| Formula | System | Theory | Remark | Molecular adsorption energy (negative if bound) [eV] |
|---|---|---|---|---|
| a-SiO2 (4.1 OH/nm²) | (1,3-cyclohexadiene)(p-cymene)ruthenium adsorbed on a full inhibitor layer of bis(dimethylamino)dimethylsilane (bound by SiMe2(NMe2)2 + H* → SiC4H12N* + C2H7N; 2.1 per nm²), 1.45 nm² cell | ωB97M-V//r2SCAN+rVV10 | not checked against measurements; one patch of a glass that a learned potential made; the slab has a lower form | -1.08 |
| clean (110) facet of W | Mo(CO)6 adsorbed on a full inhibitor layer of 1-hexyne (bound by BuCCH → C6H9* + ½ H2; 5.4 per nm²), 1.48 nm² cell | r2SCAN+rVV10 | not checked against measurements | -0.46 |
| a-Al2O3 (7.2 OH/nm²) | MoO2Cl2 adsorbed on a full inhibitor layer of CF3COOH (bound by CF3COOH + OH* → C2O2F3* + H2O; 3.6 per nm²), 1.11 nm² cell | r2SCAN+rVV10 | not checked against measurements; one patch of a glass that a learned potential made; the slab has a lower form | -0.79 |
| amorphous Si3N4 with 4.3 NH2 and 4.3 NH per nm², carrying the product of RuO4 → RuO4* (with new covalent bonds) | H2 adsorbed, 1.16 nm² cell | optB88-vdW//r2SCAN+rVV10 | not checked against measurements; one patch of a glass that a learned potential made; the precursor's own reaction is doubtful; the slab has a lower form | -0.11 |
| clean (110) facet of Mo | H2 adsorbed on a full inhibitor layer of acetylacetone (enol) (bound by Hacac → C5H7O2* + ½ H2; 3.3 per nm²), 1.54 nm² cell | r2SCAN+rVV10 | this method missed its lab check on layers' densities and losses | -0.05 |
| clean (111) facet of Cu | trimethoxy(phenyl)silane adsorbed, 1.48 nm² cell | r2SCAN+rVV10 | - | -1.53 |
| amorphous TiO2 (4.1 OH/nm²) after the reaction O-H* + Ru(PhEt)(Et-chd) → O-Ru(PhEt)(Et-chd·H)* | H2 adsorbed, 1.46 nm² cell | rev-vdW-DF2//r2SCAN+rVV10 | not checked against measurements; one patch of a glass that a learned potential made; the precursor's own reaction is doubtful | -0.10 |
| a-HfO2 with 6.7 F/nm² | RuO4 adsorbed, 1.19 nm² cell | r2SCAN+rVV10 | not checked against measurements; one patch of a glass that a learned potential made; the slab has a lower form | -1.05 |
| bare Ru(0001) | 1,3-diisopropylimidazol-2-ylidene adsorbed, 1.01 nm² cell | optB88-vdW//r2SCAN+rVV10 | not checked against measurements; crowded by its periodic images | -2.68 |
| bare C54-TiSi2(001) | MoO2Cl2 adsorbed on a full inhibitor layer of acetic acid (bound by AcOH → C2H3O2* + H*; 3.2 per nm²), less one molecule per cell,, 1.57 nm² cell | optB88-vdW//r2SCAN+rVV10 | not checked against measurements; its electronic state is in doubt; the slab has a lower form | -2.96 |
| a-MoO3 with 4.1 OH/nm² (Mo native oxide model) | tris(acetylacetonato)ruthenium adsorbed, 1.46 nm² cell | r2SCAN+rVV10 | not checked against measurements; an electron probably moves on adsorption; one patch of a glass that a learned potential made; the adsorbed molecule is an ion | -1.81 |
| Cu2O(100) surface bearing 5.6 bridging OH groups per nm², representing the native oxide of copper | H2O adsorbed on a full inhibitor layer of (dimethylamino)trimethylsilane (bound by SiMe3(NMe2) + H* → SiC3H9* + C2H7N; 2.8 per nm²), 1.43 nm² cell | rev-vdW-DF2//r2SCAN+rVV10 | r2SCAN+rVV10 missed its lab check on layers' densities and losses | -0.11 |
| Ru(0001) surface covered by disordered RuO2 with 3.8 OH/nm² (Ru native-oxide model) | tetrakis(dimethylamido)hafnium adsorbed, 1.57 nm² cell | RPBE//r2SCAN+rVV10 | not checked against measurements; a structure isn't fully relaxed; includes a change of the surface's moments; includes a rearrangement of the surface; its electronic state is in doubt; one patch of a glass that a learned potential made | -0.27 |
| hydroxylated (-111) surface of monoclinic ZrO2, with 4.5 bridging OH groups per nm² | H2O adsorbed on a full inhibitor layer of butanal (bound by butanal + H* → C4H9O*; 3.0 per nm²), 1.33 nm² cell | r2SCAN+rVV10 | this method missed its lab check on layers' densities and losses | -1.32 |
| (111) face of TiN with a complete NH adlayer in the bulk-continuation nitrogen sites | bis(ethylcyclopentadienyl)ruthenium adsorbed, 0.93 nm² cell | optB88-vdW//r2SCAN+rVV10 | not checked against measurements | -1.19 |
| a-Ta2O5 (4.7 OH/nm²) | HfCl4 adsorbed on a full inhibitor layer of trimethoxy(propyl)silane (bound by Si(nPr)(OMe)3 + H* → SiC5H13O2* + CH4O; 1.6 per nm²), less one molecule per cell,, 1.27 nm² cell | r2SCAN+rVV10 | not checked against measurements; one patch of a glass that a learned potential made; the slab has a lower form | -1.85 |
| a-WO3 with 4.1 OH/nm² (W native oxide model) | HfI4 adsorbed, 1.46 nm² cell | r2SCAN+rVV10 | not checked against measurements; one patch of a glass that a learned potential made | -1.28 |